crystal	space group	functional	bulk modulus [GPa]
W3Mo	#8	r²SCAN	309